First-principles data

[r²SCAN] Si dangling bond with C, C, N back bonds plus an extra O, near the interface of nitrided SiO2 and 4H-SiC(11-20), d = 0.7 Å into 4H-SiC from interface 2 (remark: one site in one model; shallow levels aren't counted; a lower structure may be missing): stable charge with the Fermi level at the VBM of 4H-SiC = 0.00 e, stable charge with the Fermi level at the CBM of 4H-SiC = -1 e